Simulation summary

At the r2SCAN+U level, Al$_{2}$NiO$_{6}$Si (R3) shows a theoretical density of 4.60 g/cm^3 and a decomposition energy (negative if stable) of 85 meV/atom.
According to r²SCAN, CaF$_{11}$KZr$_{2}$ (P-1) has a theoretical density of 3.15 g/cm^3, a decomposition energy (negative if stable) of 23 meV/atom and a cohesive energy of 5.58 eV atom⁻¹.
According to PBE, Al$_{4}$CeNi (Cmcm) has a theoretical density of 4.79 g/cm^3, a decomposition energy (negative if stable) of -16 meV/atom, a cohesive energy of 4.35 eV atom⁻¹ and a density of states at the Fermi level of 0.80 per eV per atom.
According to r2SCAN+rVV10, BaCuScTe3 (Cmcm) has a theoretical density of 6.00 g/cm^3, a decomposition energy (negative if stable) of -28 meV/atom and a cohesive energy of 4.38 eV atom⁻¹.
According to r2SCAN+U, Ca$_{2}$CoO$_{6}$Os double perovskite has a theoretical density of 6.16 g/cm^3, a decomposition energy (negative if stable) of -14 meV/atom and a density of states at the Fermi level of 0.23 per eV per atom.
At the PBE level, BiCa$_{2}$O$_{6}$V (Cmc2$_{1}$) shows a theoretical density of 4.75 g/cm^3, a decomposition energy (negative if stable) of -40 meV/atom and a cohesive energy of 5.55 eV atom⁻¹.
In the lab, LaP (Fm-3m) shows a density of 5.18 g/cm³ (cubic, theoretical density) and a cohesive energy of 1050 kJ/mol (heats of formation). At the r2SCAN+rVV10 level, B1 lanthanum monophosphide shows a theoretical density of 5.09 g/cm^3, a decomposition energy (negative if stable) of -237 meV/atom and a cohesive energy of 5.71 eV atom⁻¹.
According to r²SCAN, W3MnB4 (Amm2) has a theoretical density of 13.52 g/cm^3, a decomposition energy (negative if stable) of 18 meV/atom, a cohesive energy of 6.88 eV atom⁻¹ and a density of states at the Fermi level of 0.36 per eV per atom.
In experiments on ZnAl2Se4 (Fd-3m), the density is 4.84 g/cm³ (spinel, high-pressure phase, made at 4.5 GPa and 400 C, X-ray density). At the r²SCAN level, ZnAl$_{2}$Se$_{4}$ (zinc aluminum selenide) (Fd-3m) shows a theoretical density of 4.87 g/cm^3, a decomposition energy (negative if stable) of 42 meV/atom and a cohesive energy of 3.63 eV atom⁻¹.
According to PBE, BSi$_{3}$Ta$_{5}$ (P6$_{3}$/mcm) has a theoretical density of 12.50 g/cm^3, a decomposition energy (negative if stable) of 9 meV/atom, a cohesive energy of 7.37 eV atom⁻¹ and a density of states at the Fermi level of 0.43 per eV per atom.
At the r²SCAN level, Ge$_{2}$KN$_{3}$ (Pbcn) shows a theoretical density of 4.80 g/cm^3, a decomposition energy (negative if stable) of 43 meV/atom and a cohesive energy of 4.09 eV atom⁻¹.
According to r2SCAN+U, Mn$_{4}$O$_{5}$Sr (C2/c) has a theoretical density of 4.38 g/cm^3.
According to r²SCAN, KNbS$_{2}$ (P6$_{3}$/mmc) has a theoretical density of 4.06 g/cm^3, a decomposition energy (negative if stable) of -9 meV/atom and a cohesive energy of 4.70 eV atom⁻¹.
At the r²SCAN level, Gd$_{2}$P$_{2}$Pd (P6$_{3}$/mmc) shows a theoretical density of 7.61 g/cm^3, a decomposition energy (negative if stable) of 4 meV/atom, a cohesive energy of 5.31 eV atom⁻¹ and a density of states at the Fermi level of 0.23 per eV per atom.
At the r2SCAN+U level, Br$_{6}$CrCsNi (F-43m) shows a theoretical density of 4.38 g/cm^3 and a decomposition energy (negative if stable) of 226 meV/atom.
According to PBE, AlEu$_{2}$O$_{6}$Ta (Fm-3m) has a theoretical density of 8.39 g/cm^3, a decomposition energy (negative if stable) of -12 meV/atom and a cohesive energy of 6.43 eV atom⁻¹.